DFT results

Within LDA, a neutral Ti vacancy in Ti2Si3 in P63/mmc (40-atom cell, Si-rich) (remark: doubtful: it includes the strain energy of another functional's geometry) is found to have an E_form of 2.29 eV.

Within rVV10, the point defect Bi_Mo in WMoS2Te2 in P21/m (1 in every 4 substituted) is found to have a density of electronic states g(E) within roughly 0.4 eV on either side of the Fermi level of 0.426 states/eV per atom.

Within PBEsol, the neutral point defect V_Y in YRh2Zn3 in P6/mmm (36-atom supercell, referenced to the pure elements) is found to have an E_form of 4.17 eV.

Within LDA, the MnAgAl2 (1 1 0) surface in P4/mmm (7.9 Å thick film) is found to have a vacuum work function of 4.58 eV.

YIrBi in P31m was studied in r2SCAN+SOC, where its density of electronic states g(E) within roughly 0.4 eV on either side of the Fermi level equals 0.461 states/eV per atom.

Within PBEsol, a neutral Y vacancy in YRuIn3 in Pm-3m (30-atom cell, from the pure elements) is found to have an E_form of 2.10 eV.

Within MACE-MPA-0 (machine-learned potential), CsRbIn2As2O in Cm is found to have a GH of 13.39 GPa, a VRH-averaged elastic modulus E of 33.56 GPa, a highest Gamma-point phonon wavenumber of the calculated cell of 519.5 cm⁻¹, a mixing energy relative to Cs2In2As2O and Rb2In2As2O in the C2/m structure of 2.820 meV per atom, an isotropic Poisson ratio (VRH) of 0.254 and a speed of sound (longitudinal, polycrystalline) of 2.870 km/s.

The neutral point defect V_O (4-fold site) in MgZn2WO6 in R3 (40-atom supercell, referenced to the pure elements) was studied in r2SCAN+D3(BJ)-ATM, where its E_form equals 5.06 eV.

Cu2FeSnS4 in I-42m was studied in r2SCAN+rVV10 (remark: not the ground state), where its max. atomic spin moment ms equals 3.316 μB.

TaRhNi2 in Amm2 was studied in r2SCAN, where its density of electronic states g(E) within roughly 0.4 eV on either side of the Fermi level equals 0.456 states/eV per atom.

Within PET-OMat-S (machine-learned potential), Sr3Ca5Ni2S12 in R32 is found to have a volume of 22.2 Å³ per atom.

Within RS-DDH, the point defect Cu_Pb in PbO in I4/m (1 in every 12 substituted) is found to have a calculated energy gap between occupied and unoccupied states of 2.298 eV, a net spin magnetisation per cell of 1 μB and a max. atomic spin moment ms of 0.693 μB.

A sheet of GeTe in P3m1 (2 layers) was studied in vdW-DF-C09 (remark: doubtful), where its ionization energy equals 4.92 eV.

Sr2Cu in I4/mcm was studied in HSE06, where its density of electronic states g(E) within roughly 0.4 eV on either side of the Fermi level equals 0.676 states/eV per atom.

Within PBEsol, the antifluorite K2Po (1 1 1) surface (14.3 Å thick film) is found to have an electron affinity (EA) of 1.87 eV.

Within r2SCAN, a (11-20) thin film of KIrS2 (ca. 11 Å thick, in the ordered crystal's own setting, outermost K sites occupied by Rb) is found to have an electron affinity (EA) of 2.36 eV.